First-principles data

Formula  Symmetry  Method  E_form [eV atom⁻¹]
Au4Cd3Zn  Pmma  r²SCAN  -0.21
Ti2WOs  Fm-3m  r²SCAN  -0.32
Ru2AlP  P21  r²SCAN  -0.61
Li2Ti3Pd2AuAl3  Imm2  B3LYP  -0.67